First-principles data

hexagonal La2O2S [P-3m1] (+1.5% biaxial strain in the (0001) plane, other dimensions held) was studied in PBE0, where its calculated band gap equals 4.88 eV.
Within r2SCAN, TaVSi₄ [P2, #3] (biaxial ε_∥ = +3%, (001) plane) is found to have a calculated band gap of 0.00 eV.
Within GW (G0W0 from PBE), AgNO₂ [Imm2, #44] is found to have a calculated band gap of 3.08 eV.
Within PBEsol, CaCdSnH₂ [P3m1, #156] is found to have a calculated band gap of 0.00 eV.
h-BN [P63/mmc] (-3% uniaxial strain along [11-20], other dimensions held) was studied in LDA, where its calculated band gap equals 3.46 eV. In experiments on unstrained BN (h-BN, P63/mmc), the band gap is 6.1 eV.
Within PBE, CsI [P63/mmc] (at 1 GPa) is found to have a calculated band gap of 3.99 eV. In experiments on CsI (Pm-3m) at ambient pressure, the band gap is 6.2 eV.
Within PW91, cubic SrZrO3 [Pm-3m] (at 7.5 GPa) is found to have a calculated band gap of 3.44 eV.
GaBNP [P3m1, #156] (P = 5 GPa) was studied in SCAN, where its calculated band gap equals 0.86 eV.